{"compound": "YSi2NbO8", "space_group": "I-4", "method": "MACE-MPA-0 (machine-learned potential)", "energy of formation [eV per atom]": -2.95}